{"compound": "substitutional Ge on the Ta site in amorphous TaB2", "system": "averaged over sites", "method": "PBEsol on r2SCAN geometries", "remark": "not checked against measurements; a learned potential made the glass; some hops end in hardly any well; sites were chosen for an easy hop of the host's atom", "Em (hop into adjacent Ta vacancy) [eV]": 0.53}